{"compound": "Na4SeO5", "space_group": "P-1", "method": "r2SCAN + SOC", "valence spin splitting [meV]": 0.00, "valence spin splitting coefficient α [eV Å]": 0.00, "conduction spin splitting [meV]": 0.00, "conduction spin splitting coefficient α [eV Å]": 0.00}
{"compound": "Li3TaO4", "space_group": "Pmn21", "method": "r2SCAN + SOC", "valence spin splitting [meV]": 58, "conduction spin splitting [meV]": 0.00}